Simulation summary

amorphous indium-zinc oxide (1:2 In:Zn), O atom (bonded to 1 In and 3 Zn; 3.30 Å from the defect) at an O vacancy holding two H (charge 0; as two H on metals; the missing O was bonded to 1 In and 3 Zn; nearest metals Zn at 1.9 Å, Zn at 2.0 Å, In at 2.1 Å, Zn at 2.7 Å and Zn at 2.9 Å) | LAK on r²SCAN geometries (remark: such values missed their lab check; a learned potential made the glass) | ¹⁷O QCC (C_Q) 0.92 MHz
reaction in water in which H2O2, acting with HF, oxidizes the Ge–Si bond of GeH2(OH)-SiH3 (a molecular model of SiGe), 3 more explicit waters, c(etchant) = 1 mol/L, etchant preassembled, oxidation in multiple steps | PBE0-D3(BJ)/SMD//B3LYP-D4 (remark: this method missed its lab check; no saddle was found, so a constrained structure stands in for it) | Gibbs energy of activation Δ‡G for TS1 measured from the isolated reactants (formation of the Si-F bond, 25 °C) 71.1 kJ/mol